Calculated properties

Compound & Case & Functional & Remark & Result \\
\hline
non-crystalline In–Ga–Zn oxide with [In]:[Ga]:[Zn] = 5:1:6 & Zn atom (bonded to 4 O; 3.52 Å from the defect) at an O vacancy with one H 2.1 Å away (charge -1; as H on metal; the missing O was bonded to 2 In and 2 Zn; the metals nearest to the vacant site are In at 1.4 Å, Zn at 2.2 Å, Zn at 2.6 Å, Zn at 2.7 Å and In at 2.7 Å) & r2SCAN meta-GGA & such values missed their lab check; a learned potential made the glass; the structure isn't a minimum in HSE06; it may ionize in a larger cell; metals trap two of the electrons, and in HSE06 such forms are almost never as stable as charge +1 & ⁶⁷Zn NMR quadrupolar coupling parameter C_Q 12.7 MHz; electric field gradient asymmetry parameter 0.60 \\
non-crystalline In–Ga–Zn oxide with [In]:[Ga]:[Zn] = 2:1:3 & Zn atom (bonded to 4 O and 1 H; to 4 O without the defect; 2.18 Å from the defect) at an O vacancy with one H 2.6 Å away (charge -1; as H on metal; the missing O was bonded to 3 In and 1 Zn; the metals nearest to the vacant site are In at 1.8 Å, Zn at 2.3 Å, In at 2.3 Å, In at 2.6 Å and Zn at 2.8 Å) & LAK on r2SCAN geometries & such values missed their lab check; a learned potential made the glass; it may ionize in a larger cell; metals trap two of the electrons, and in HSE06 such forms are almost never as stable as charge +1 & ⁶⁷Zn NMR quadrupolar coupling parameter C_Q -14.7 MHz \\
amorphous indium-zinc oxide (1:5 In:Zn) & Zn atom (bonded to 4 O at 1.93 to 2.03 Å), defect-free, quenched sample 6 & LAK on r2SCAN geometries & such values missed their lab check; a learned potential made the glass & ⁶⁷Zn NMR quadrupolar coupling parameter C_Q 12.4 MHz \\
amorphous indium-zinc oxide (1:2 In:Zn) & Zn atom (bonded to 4 O at 1.88 to 2.28 Å), defect-free, quenched sample 6 & r2SCAN with semicore states & such values missed their lab check; a learned potential made the glass & ⁶⁷Zn NMR quadrupolar coupling parameter C_Q 32.8 MHz \\
amorphous gallium-zinc oxide (1:1 Ga:Zn) & Zn atom (bonded to 4 O; 3.96 Å from the defect) at interstitial H (charge -1; as H on metal; nearest metals Ga at 1.6 Å, Zn at 2.2 Å, Ga at 2.5 Å, Zn at 2.9 Å and Zn at 3.0 Å) & r2SCAN meta-GGA & such values missed their lab check; a learned potential made the glass; usually not the lowest form at this charge & ⁶⁷Zn NMR quadrupolar coupling parameter C_Q -14.0 MHz; electric field gradient asymmetry parameter 0.45 \\
amorphous Ga-Zn oxide (Ga:Zn = 1:2) & Zn atom (bonded to 4 O at 1.93 to 1.96 Å), defect-free, quenched sample 7 & LAK on r2SCAN geometries & such values missed their lab check; a learned potential made the glass & ⁶⁷Zn NMR quadrupolar coupling parameter C_Q 8.8 MHz \\
amorphous gallium-zinc oxide (2:1 Ga:Zn) & Zn atom (bonded to 4 O at 1.92 to 2.05 Å), defect-free, quenched sample 4 & LAK on r2SCAN geometries & such values missed their lab check; a learned potential made the glass & ⁶⁷Zn NMR quadrupolar coupling parameter C_Q -10.3 MHz \\
amorphous gallium-zinc oxide (1:5 Ga:Zn) & Zn atom (bonded to 4 O; 3.53 Å from the defect) at an O vacancy holding one H (charge +1; as H on metal; the missing O was bonded to 1 Ga and 2 Zn; nearest metals Ga at 1.8 Å, Zn at 1.9 Å, Zn at 2.4 Å, Zn at 3.3 Å and Zn at 3.6 Å) & r2SCAN meta-GGA & such values missed their lab check; a learned potential made the glass & ⁶⁷Zn NMR quadrupolar coupling parameter C_Q -22.5 MHz; electric field gradient asymmetry parameter 0.33 \\
amorphous In-Zn oxide (In:Zn = 1:3) & Zn atom (bonded to 4 O; 2.79 Å from the defect) at interstitial H (charge +1; as a hydroxyl; nearest metals Zn at 2.3 Å, Zn at 2.4 Å, Zn at 2.5 Å, Zn at 2.8 Å and In at 3.3 Å) & LAK on r2SCAN geometries & such values missed their lab check; a learned potential made the glass; includes a lasting rearrangement of the glass; the sign means little, as η is near 1 & ⁶⁷Zn NMR quadrupolar coupling parameter C_Q 25.5 MHz \\
non-crystalline In–Ga–Zn oxide with [In]:[Ga]:[Zn] = 1:1:4 & Zn atom (bonded to 4 O; 3.31 Å from the defect) at an O vacancy holding one H (charge -1; as H on metal; the missing O was bonded to 1 In and 2 Zn; nearest metals Zn at 1.6 Å, Zn at 1.8 Å, In at 1.8 Å, Zn at 2.8 Å and In at 2.9 Å) & LAK on r2SCAN geometries & such values missed their lab check; a learned potential made the glass; metals trap two of the electrons, and in HSE06 such forms are almost never as stable as charge +1 & ⁶⁷Zn NMR quadrupolar coupling parameter C_Q -23.8 MHz \\
amorphous indium-zinc oxide (2:1 In:Zn) & Zn atom (bonded to 4 O; 3.78 Å from the defect) at interstitial H (charge +1; as a hydroxyl; nearest metals Zn at 2.4 Å, Zn at 2.5 Å, Zn at 2.5 Å, In at 2.8 Å and Zn at 2.9 Å) & LAK on r2SCAN geometries & such values missed their lab check; a learned potential made the glass & ⁶⁷Zn NMR quadrupolar coupling parameter C_Q 20.9 MHz \\